Simulation summary

Calculations on a neutral vacant sulfur site (site 2 of 2) in CoTa6C3S6 (space group C2/m) (32-atom simulation cell) with r2SCAN meta-GGA yield a mean outward shift of the defect site's first shell of neighbours of 0.073 Å and a largest shift of a host atom of 0.108 Å. With r2SCAN meta-GGA, we obtain for a neutral vacant selenium site in Hg4SSe2Te (space group I-42m) (32-atom simulation cell) a mean outward shift of the defect site's first shell of neighbours of -0.100 Å and a largest shift of a host atom of 1.208 Å. With r2SCAN meta-GGA, we obtain for a neutral Mg vacancy (next to 4 Al and 8 Mg) in Mg6InAl (space group P4/mmm) (32-atom cell) a mean outward shift of the defect site's first shell of neighbours of -0.043 Å and a largest shift of a host atom of 0.119 Å. Calculations on a neutral vacant vanadium site in GeCr2VSe6 (space group R3) (40-atom simulation cell) with r2SCAN meta-GGA yield a mean outward shift of the defect site's first shell of neighbours of -0.021 Å and a largest shift of a host atom of 0.249 Å. With r2SCAN meta-GGA, we obtain for a neutral vacant silicon site (site 6 of 6) in SnGe3Si6 (space group Cm) (30-atom simulation cell) a mean outward shift of the defect site's first shell of neighbours of -0.577 Å and a largest shift of a host atom of 2.047 Å. Calculations on a neutral Au vacancy (site 3 of 3) in Sr2Au4ZnGe3 (space group P-4m2) (30-atom cell) with r2SCAN meta-GGA yield a mean outward shift of the defect site's first shell of neighbours of -0.263 Å and a largest shift of a host atom of 0.473 Å. With r2SCAN meta-GGA, we obtain for a neutral vacant cobalt site in Cu2Pt3Co (space group Pmm2) (36-atom simulation cell) a mean outward shift of the defect site's first shell of neighbours of -0.011 Å and a largest shift of a host atom of 0.078 Å. With r2SCAN meta-GGA, we obtain for a neutral vacant cobalt site in NiCoAs (space group P-62m) (27-atom simulation cell) a mean outward shift of the defect site's first shell of neighbours of 0.016 Å and a largest shift of a host atom of 0.138 Å. With r2SCAN meta-GGA, we obtain for a neutral vacant lanthanum site in La2AsSb (space group P63/mmc) (32-atom simulation cell) a mean outward shift of the defect site's first shell of neighbours of 0.252 Å and a largest shift of a host atom of 0.450 Å. Calculations on a neutral vacant oxygen site (site 2 of 3) in VScP2O8 (space group C2/m) (36-atom simulation cell) with r2SCAN meta-GGA yield a mean outward shift of the defect site's first shell of neighbours of -0.194 Å and a largest shift of a host atom of 0.203 Å. Calculations on a neutral Sn vacancy in ZrRuFeSn (space group F-43m) (32-atom cell) with r2SCAN meta-GGA yield a mean outward shift of the defect site's first shell of neighbours of -0.052 Å and a largest shift of a host atom of 0.081 Å. Calculations on a neutral vacant barium site in Ga4Zn3PdBa2 (space group P-4m2) (30-atom simulation cell) with r2SCAN meta-GGA yield a mean outward shift of the defect site's first shell of neighbours of -0.075 Å and a largest shift of a host atom of 0.235 Å. With r2SCAN meta-GGA, we obtain for a neutral zirconium antisite on the antimony site in SnAlZr10Sb4 (space group C2) (32-atom simulation cell) a mean outward shift of the defect site's first shell of neighbours of -0.021 Å and a largest shift of a host atom of 0.126 Å. Calculations on a neutral phosphorus antisite on the arsenic site in Ga4P3As (space group P2221) (32-atom simulation cell) with r2SCAN meta-GGA yield a mean outward shift of the defect site's first shell of neighbours of -0.055 Å and a largest shift of a host atom of 0.056 Å. Calculations on a neutral vacant tellurium site in Ti2SbTe2 (space group R-3m) (35-atom simulation cell) with r²SCAN+D3(BJ) yield a mean outward shift of the defect site's first shell of neighbours of 0.301 Å and a largest shift of a host atom of 0.319 Å. Calculations on a neutral vacant scandium site in Os7Sc4Ge6 (space group Im-3m) (34-atom simulation cell) with r2SCAN meta-GGA yield a mean outward shift of the defect site's first shell of neighbours of -0.106 Å and a largest shift of a host atom of 0.153 Å. Calculations on a neutral Mg vacancy in Mg2LaSi2 (space group I4/mmm) (25-atom cell) with r2SCAN meta-GGA yield a mean outward shift of the defect site's first shell of neighbours of -0.042 Å and a largest shift of a host atom of 0.122 Å. With r2SCAN meta-GGA, we obtain for a neutral aluminum antisite on the nickel site in Al2Au3NiZr2 (space group P3m1) (32-atom simulation cell) a mean outward shift of the defect site's first shell of neighbours of 0.064 Å and a largest shift of a host atom of 0.242 Å. Calculations on a neutral V vacancy in TiNbV (space group P4/nmm) (24-atom cell) with r2SCAN meta-GGA yield a mean outward shift of the defect site's first shell of neighbours of -0.044 Å and a largest shift of a host atom of 0.144 Å. Calculations on a neutral vacant sulfur site (site 2 of 2) in Mn3K2S4 (space group P2/c) (36-atom simulation cell) with r2SCAN meta-GGA (remark: not the ground state) yield a mean outward shift of the defect site's first shell of neighbours of -0.179 Å and a largest shift of a host atom of 0.380 Å. With r2SCAN meta-GGA, we obtain for a neutral aluminum antisite on the silver site in AlAgBaGe2 (space group I-4m2) (25-atom simulation cell) a mean outward shift of the defect site's first shell of neighbours of -0.118 Å and a largest shift of a host atom of 0.183 Å. With r2SCAN meta-GGA, we obtain for a neutral vacant arsenic site (site 1 of 4) in Ga2PAs (space group P1) (32-atom simulation cell) a mean outward shift of the defect site's first shell of neighbours of -0.183 Å and a largest shift of a host atom of 0.391 Å. Calculations on a neutral vacant oxygen site (next to 2 Zr) in TiZr2Ba3O9 (space group P-3m1) (30-atom simulation cell) with r2SCAN meta-GGA yield a mean outward shift of the defect site's first shell of neighbours of 0.103 Å and a largest shift of a host atom of 0.104 Å. With r2SCAN meta-GGA, we obtain for a neutral vacant silver site (site 2 of 2) in beta-HgAg2I4 (35-atom simulation cell) a mean outward shift of the defect site's first shell of neighbours of -0.136 Å and a largest shift of a host atom of 0.166 Å.